Compound, Space group, Case, Theory, Remark, Result, measured
hexagonal Pb3Si3N8, P-6, -1.6% biaxial strain in the (0001) plane, HSE, -, ε_⊥ (normal to the (0001) plane) 0.411 %, -
IrNi3Ag6Al2, P3m1, -, GGA-PBEsol, -, DOS near E_F (about ±0.4 eV) 0.614 states/eV per atom, -
tetragonal Pd3FePt4, P4/mmm, -, r²SCAN, -, cell volume per atom 14.8 Å^3/atom, -
hexagonal AuPb, P63/mmc, -, HSE, -, elastic constant C13 50.60 GPa; elastic constant C33 125.8 GPa; elastic constant C44 23.18 GPa; Poisson's ratio (Hill) 0.389; longitudinal sound velocity v_l (polycrystalline) 2.579 km s⁻¹; polycrystalline transverse sound velocity 1.099 km s⁻¹, -
monoclinic HfTiS3Se, Cm, -, MS-PBEl, doubtful: it includes the strain energy of another functional's geometry, formation energy per atom -1.37 eV/atom, -
monoclinic Hf3TiRh4Si4, Pm, -, r²SCAN, -, length of lattice vector a 6.435 angstrom; lattice parameter b 3.877 angstrom; c 7.366 angstrom; ρ 10.01 g/cm^3; average distance from each atom to its closest neighbor 2.523 angstrom, -
cubic MoAu, Pm-3m, -, r²SCAN, -, cell volume per atom 16.6 Å^3/atom, -
In3GaTe2Se2, R3m, "+2.4% biaxial strain in the (0001) plane, other dimensions held", r2SCAN+D3(BJ), -, theoretical bandgap 0.22 eV, -
tetragonal LuNiGa5, P4/mmm, +3% biaxial strain in the (001) plane, r²SCAN, -, length of lattice vector a 4.312 angstrom; c 6.499 angstrom; ρ 8.000 g/cm^3; average distance from each atom to its closest neighbor 2.625 angstrom; distance from nickel to the closest atom in its first coordination shell 2.507 angstrom; first-shell Ni bond distance (max.) 2.507 angstrom, -
Ca2ScTaO6, P4/mmm, -, SevenNet-0 (machine-learned potential), without LO-TO splitting, highest optical phonon frequency at Γ 809 1/cm, -
BaCa6, R-3, -, SOGGA, -, DOS near E_F (about ±0.2 eV) 1.421 states/eV per atom, -
orthorhombic TaMnIr2, Pmmm, +1.5% biaxial strain in the (001) plane, r2SCAN-L, "not the ground state; doubtful: the cells may be in different spin or electronic states, so their differences needn't come from the stated change", maximum atom-resolved spin moment 2.347 μ_B, -
tetragonal ZrFeC2, P4/nmm, -, PET-OMat-S (machine-learned potential), -, cell volume per atom 10.2 Å^3/atom, -
orthorhombic HfNb3CN2, Imm2, -, PET-OMAD-S (machine-learned potential), without LO-TO splitting, highest optical phonon frequency at Γ 659 1/cm, -
orthorhombic Ti5In, Cmmm, -, GGA-PBEsol, -, length of lattice vector a 4.090 angstrom; lattice parameter b 12.49 angstrom; c 4.049 angstrom; ρ 5.688 g/cm^3; average distance from each atom to its closest neighbor 2.838 angstrom, -
trigonal Fr2TiH6, P-3m1, on the lattice of Fr2HfH6, HSE, -, bulk modulus K 8 GPa, -
triclinic V2WSiGe5, P1, -2.4% uniaxial strain along [010], GGA-PBEsol, -, cell volume per atom 14.0 Å^3/atom, -
cubic perovskite SrNbO3, Pm-3m, -0.8% biaxial strain in the (111) plane, r²SCAN, -, DOS near E_F (about ±0.2 eV) 0.238 states/eV per atom; energy relative to the unstrained structure 1.553 meV per atom; half-trace of the in-plane stress tensor (compression negative) -2.193 GPa, -
tetragonal LuCu4, I4/m, on the lattice of LuAg4, GGA-PBEsol, -, DOS near E_F (about ±0.2 eV) 0.345 states/eV per atom; elastic constant C11 23.38 GPa; elastic constant C12 12.67 GPa; elastic constant C13 21.80 GPa; elastic constant C33 5.68 GPa; elastic constant C44 23.23 GPa, -
trigonal Ta3V2CN4, P3m1, -, HSE, -, theoretical bandgap 0.00 eV, -
rhombohedral Al7P2As3Bi2, R3m, +1.6% biaxial strain in the (0001) plane, HSE, -, theoretical bandgap 0.39 eV, -
tetragonal CO2, P42/mnm, started as P42/mnm, evGW0@r2SCAN, -, theoretical bandgap 10.92 eV, -
hexagonal TiNi7, P-6m2, -, GGA-PBEsol, -, Debye temperature from elastic wave velocities 463.1 K, -
orthorhombic CrCu5, Cmmm, -, r²SCAN, -, theoretical bandgap 0.00 eV, -
rhombohedral Ga4Al3P3Sb4, R3m, +0.8% biaxial strain in the (0001) plane, r²SCAN, -, cell volume per atom 25.6 Å^3/atom, -
tetragonal FeCo2Sn, P4/mmm, -1.6% biaxial strain in the (001) plane, r²SCAN, -, DOS near E_F (about ±0.2 eV) 0.276 states/eV per atom; Fermi-surface average of v_F 6.049 10⁵ m/s; near-E_F spin polarization 7.16 %; maximum atom-resolved spin moment 3.135 μ_B; energy relative to the unstrained structure 5.391 meV per atom; half-trace of the in-plane stress tensor (compression negative) -3.832 GPa, -
trigonal Fe2Co, P-3m1, -1.2% biaxial strain in the (0001) plane, HSE12s, -, DOS near E_F (about ±0.2 eV) 0.370 states/eV per atom; near-E_F spin polarization -49.07 %; maximum atom-resolved spin moment 3.173 μ_B, -
monoclinic S, C2/c, -1.5% biaxial strain in the (100) plane, GLLB-SC, -, theoretical bandgap 3.53 eV, unstrained S (Fddd): band gap = 2.65 eV (direct)
rhombohedral CaBi2S4, R-3m, -, MS1, doubtful: it includes the strain energy of another functional's geometry, formation energy per atom -0.84 eV/atom, -
tetragonal Co2HfGe2, I4/mmm, -, r²SCAN, -, formation energy per atom -0.36 eV/atom, -
rhombohedral Ca2AuO2I, R-3m, +1.5% biaxial strain in the (10-10) plane, GGA-PBEsol, -, theoretical minimum direct band gap 2.590 eV, -
C14H10Cl4FeO2S7, P-1, -, r2SCAN+D3(BJ), -, length of lattice vector a 7.376 angstrom; lattice parameter b 9.100 angstrom; c 17.44 angstrom; ρ 1.948 g/cm^3; average distance from each atom to its closest neighbor 1.429 angstrom; distance from hydrogen to the closest atom in its first coordination shell 1.083 angstrom, -